Simulation summary

Crystal, Space group, System, Functional, Remark, Result
4H-SiC, P63mc, "Li on C's site, 4H polytype, quasi-cubic (k) C site, charge +1, Li relaxed off the site, like an interstitial beside a vacancy, no free-carrier scattering, 1e20 defects/cm³", PBEsol (partly with r²SCAN force constants) + T-matrix and Boltzmann transport, "the same calculation in r2SCAN missed its lab check on dopants that give free carriers; from a small supercell, whose images affect the defect strongly; sensitive to a small gap between the defect's levels", average mass-only phonon-defect scattering rate at 2 THz 0.0026 ns⁻¹; average mass-only phonon-defect scattering rate at 3 THz 0.013 ns⁻¹; average mass-only phonon-defect scattering rate at 4 THz 0.042 ns⁻¹; average mass-only phonon-defect scattering rate at 6 THz 0.23 ns⁻¹; average mass-only phonon-defect scattering rate at 8 THz 0.92 ns⁻¹; average mass-only phonon-defect scattering rate at 12 THz 1.3 ns⁻¹
interstitial H atom near the interface of Al2SiO5 with GaN(0001), -, "5.0 Å deep in amorphous Al2SiO5, from the Ga-face GaN(0001) interface (no. 1), bonded to 1 O (charge +1) or 1 Si (charge -1), EF at the GaN valence-band edge, referred to H2 molecules", hybrid DFT (HSE06), one site in one model; not checked against measurements, formation energy of the +1 charge state -3.26 eV; formation energy of the -1 charge state 3.26 eV
wurtzite AlN, P63mc, "Hf on Al's site next to Li on Al's site, charge 0, spin 1/2, about C1 symmetry, nucleus: Al with 4 N at 1.87 to 1.89 Å, 1.89 Å from the atom with the most spin, the higher in isotropic coupling's size of 2 such", r²SCAN on HSE06 geometries, -, ²⁷Al nuclear quadrupole coupling constant (NQCC) 3.57 MHz; Voronoi atomic spin population ρ -0.004 electrons
a bilayer of PtSSe (S-Pt-Se from the bottom) on HfS2 in AbC AbC stacking, -, "sites lettered from the bottom, anions in capitals, strained to a common lattice", DFT-LDA, not checked against measurements, VBM energy with the top-side vacuum level set to zero -5.451 eV; E_CBM − E_vac (top side) -4.947 eV